First-principles data

crystal & method & remark & formation energy [eV] \\
\hline
F (CN = 3) neighboring Ti in a polar HfO₂ host with Δμ(O) set to −4.5 eV & r2SCAN (Freysoldt) & Fermi level 2 eV below the conduction edge & -1.17 \\